Formula, System, Theory, Remark, Result
substitutional Se on the Si site with added H near the SiO2/Si(001) interface, distance from interface 1 into the Si: 3.7 Å, HISS, one site in one model; not checked against measurements, "reaction energy ΔE for passivation with a reservoir of H2 molecules (Fermi level in the middle of the silicon band gap, negative when exothermic) -0.46 eV"
missing nitrogen atom with 2 added hydrogen atoms near the GaN(0001)/Al2O3 interface, "depth 4.1 Å in the GaN, Ga-polar (0001) face against Al2O3, interface 1", HSE06, one site in one model; not checked against measurements, "passivation reaction energy E_r (products minus reactants) using H2 molecules as the reference, with the Fermi level halfway between the GaN band edges 0.20 eV"
Si on Ga's site with added H near the interface of Al2O3 on Al0.25Ga0.75N(0001), "depth 3.4 Å in the Al0.25Ga0.75N, Ga-polar (0001) face against Al2O3, interface 1", HISS, one site in one model; the passivant doesn't stay bonded at the defect; not checked against measurements, "passivation reaction energy E_r (products minus reactants) using H2 molecules as the reference, with the Fermi level halfway between the Al0.25Ga0.75N band edges 1.09 eV"
V_N–H pair near the Al2SiO5/GaN(0001) heterointerface, "depth 0.8 Å in the GaN, N-polar (000-1) face against Al2SiO5, interface 2", r2SCAN, one site in one model; includes a wider rearrangement of the stack; the passivant doesn't stay bonded at the defect; its depth differs with its charge; not checked against measurements, "passivation reaction energy E_r (products minus reactants) using H2 molecules as the reference, with the Fermi level halfway between the GaN band edges -0.34 eV"
H-decorated V_N near the interface of h-BN on 1L MoS2, 1.8 Å into the h-BN from interface 1, r²SCAN+rVV10, one site in one model; includes a wider rearrangement of the stack; its depth differs with its charge; not checked against measurements, "ΔE_pass vs. H2 molecules, Fermi level at the monolayer MoS2 midgap (exothermic < 0) 0.12 eV"
near-interface V_O–H defect in the o-Hf0.5Zr0.5O2(100)/a-Al2O3 stack, "d_int = 0.7 Å (in a-Al2O3, from interface #1)", HISS, one site in one model; a lower structure may be missing; the passivant doesn't stay bonded at the defect; its depth differs with its charge; not checked against measurements, "passivation reaction energy (negative if exothermic) exchanging atoms with H2 molecules, Fermi level at mid-gap of orthorhombic Hf0.5Zr0.5O2 -0.09 eV"
Si vacancy with added H near the interface of pseudomorphic Si0.5Ge0.5 on Si(001), distance from interface 1 into the Si: 3.4 Å, r2SCAN, one site in one model; not checked against measurements, "passivation reaction energy E_r (products minus reactants) using H2 molecules as the reference, with the Fermi level halfway between the Si0.5Ge0.5 band edges -0.64 eV"
oxygen vacancy with an added hydrogen atom near the interface of amorphous Al2O3 deposited on monolayer MoS2, "d_int = 1.5 Å (in a-Al2O3, from interface #1)", r²SCAN+rVV10, one site in one model; includes a wider rearrangement of the stack; a lower structure may be missing; the passivant doesn't stay bonded at the defect; an unsure charge correction; its depth differs with its charge; not checked against measurements, "ΔE_pass vs. H2 molecules, Fermi level at the monolayer MoS2 midgap (exothermic < 0) -0.71 eV"
aluminum substituting for silicon with added hydrogen close to the interface of SiO2 with the (0001) and (000-1) faces of 4H-SiC, "0.6 Å inside 4H-SiC from interface 1, SiO2/4H-SiC on the (0001) Si face", r2SCAN, one site in one model; its depth differs with its charge; not checked against measurements, "passivation reaction energy referenced to H2 molecules, with the Fermi level at midgap of 4H-SiC (negative = exothermic) -0.09 eV"
substitutional P on the Si site with added H near the Si3N4/Si(001) interface, distance from interface 1 into the Si: 9.3 Å, HSE06, one site in one model; the passivant doesn't stay bonded at the defect; its depth differs with its charge; not checked against measurements, "reaction energy ΔE for passivation with a reservoir of H2 molecules (Fermi level in the middle of the silicon band gap, negative when exothermic) 1.21 eV"
an O vacancy with added 2 H near the interface of orthorhombic Hf0.5Zr0.5O2(100) on amorphous SiO2, 0.6 Å into the amorphous SiO2 from interface 1, HISS, one site in one model; includes a wider rearrangement of the stack; the passivant doesn't stay bonded at the defect; not checked against measurements, "passivation reaction energy (negative if exothermic) exchanging atoms with H2 molecules, Fermi level at mid-gap of orthorhombic Hf0.5Zr0.5O2 -0.78 eV"
an O vacancy with added H near the interface of amorphous HfO2 on amorphous SiO2, 5.5 Å into the amorphous HfO2 from interface 1, HSE06, one site in one model; a lower structure may be missing; the passivant doesn't stay bonded at the defect; not checked against measurements, "defect passivation energy, H2 molecule reference, mid-gap Fermi level of amorphous HfO2 (negative = energy released) -0.80 eV"